| Compound | System | Method | Remark | log10 of the unblocked reaction probability per gas-surface encounter at 300 °C (no blocking by the layer) |
|---|---|---|---|---|
| MoF5* dissociation to MoF4* + F* on CH3/Mo(110) with 7.1 CH3 species/nm² | cell cross-section 1.12 nm^2 | harmonic transition-state theory on optB88-vdW//rev-vdW-DF2 | the same calculation in rev-vdW-DF2 missed its lab check on clean surfaces' barriers; the barrier may be too high, as the path starts above the reactants' lowest state; may be too fast, as any rise to the separated fragments isn't counted | 0.0 |
| reaction Ru(Me-amd)2(CO)2* → Ru(CH3NC(CH3)NCH2)(Me-amd)(CO)2* + H* on Ru(0001) precovered with 5.0 CH3 per nm² | 1.59 nm² cell, Me-amd: N,N'-dimethylacetamidinate | harmonic transition-state theory on optB88-vdW//rev-vdW-DF2 | the same calculation in rev-vdW-DF2 missed its lab check on clean surfaces' barriers; any barrier to entering the layer is left out; may be too fast, as any rise to the separated fragments isn't counted | 0.0 |
| reaction Ni(acac)2* → Ni(CH3C(O)CHC(CH2)O)(acac)* + H* on Ni/Si-terminated NiSi(111) precovered with 3.9 CH3 per nm² | 1.54 nm² cell, acac: acetylacetonate | harmonic transition-state theory on optB88-vdW//rev-vdW-DF2 | the same calculation in rev-vdW-DF2 missed its lab check on clean surfaces' barriers; any barrier to entering the layer is left out; may be too fast, as any rise to the separated fragments isn't counted | -3.3 |
| CH3CH(CH3)OH* → CH3CH(CH3)O* + H* on acac-precovered Rh(111) (1.9 acac/nm²) | 1.57 nm² cell, acac: acetylacetonate | harmonic transition-state theory on r2SCAN+rVV10//rev-vdW-DF2 | the same calculation in rev-vdW-DF2 missed its lab check on clean surfaces' barriers; the barrier may be too high, as the path starts above the reactants' lowest state; any barrier to entering the layer is left out; the slab's lower magnetic state isn't used; may be too fast, as any rise to the separated fragments isn't counted | -1.7 |